Calculated properties

## Si4Ge3Sn (space group P3m1, #156)
GFN1-xTB (tight binding) results
electronic density of states near the Fermi level (within about 0.4 eV): 0.141 states/eV per atom